DFT results

formula & case & functional & remark & lowest-energy charge state over the entire GaN bandgap [e] \\
\hline
Si dangling bond with three N back-bonds plus an added H atom near the interface between Si$_{3}$N$_{4}$ and the polar faces of GaN & 5.1 Å inside the a-Si$_{3}$N$_{4}$ layer, measured from interface 2 with the N-face (000$\bar{1}$) of GaN & HISS & one site in one model; shallow levels aren't counted; a lower structure may be missing; a form with H as a separate proton is probably lower & 0.00 \\
O on N's site near the interface of Al2O3 on GaN(0001) & 4.1 Å into the GaN from interface 1, the Ga face, (0001), of GaN against Al2O3 & TASK & one site in one model; shallow levels aren't counted & 1 \\
an N vacancy with added O near the interface of pseudomorphic Al0.25Ga0.75N on GaN(0001) & 1.0 Å into the Al0.25Ga0.75N from interface 1, the Ga face, (0001), of GaN against Al0.25Ga0.75N & r2SCAN meta-GGA & one site in one model; shallow levels aren't counted & 1 \\